First-principles data

A (111) slab of Ca2Pt2Ge (calcium platinum germanide) (#15) was studied in r²SCAN, where its specific surface energy equals 1.0 J m-2.
The (10-1) surface of Lu6Te2S (P21/c) was studied in r²SCAN, where its specific surface energy equals 1.1 J m-2.
Within r²SCAN, a (111) slab of Ti-W-Re compound TiW2Re (#216) is found to have a specific surface energy of 3.5 J m-2.
A (001) slab of SrNb6O16 (strontium niobium oxide) (#38) was studied in r²SCAN (remark: may be polar), where its specific surface energy equals 1.1 J m-2.
Within r²SCAN, o-diphosphorus pentoxide(021) surface is found to have a specific surface energy of 0.7 J m-2.
Within r²SCAN, a (131) slab of Nb-Fe compound Nb8Fe (#69) (no spin) is found to have a specific surface energy of 2.5 J m-2.
A (211) slab of Ca3ZnTe4 (calcium zinc telluride) (#215) was studied in r2SCAN+rVV10, where its specific surface energy equals 0.5 J m-2.
Within r²SCAN, a (0001) slab of TlLaSe2 (thallium lanthanum selenide) (#166) is found to have a specific surface energy of 0.2 J m-2.